Computed values

compound, symmetry, case, method, remark, result, measured
orthorhombic TaSe5 (tantalum selenide), "Cmcm, No. 63", under biaxial strain of +0.5% in the (100) plane, optB88-vdW, -, density of states N(E) averaged over approximately EF ± 0.4 eV 0.355 states/eV per atom, -
hexagonal HgO, -, +2% [11-20] uniaxial strain, HSE06+D3, doubtful: two programs disagree under rev-vdW-DF2, calculated bandgap 2.7 eV, "unstrained HgO (montroydite, Pnma): band gap = 1.9 eV"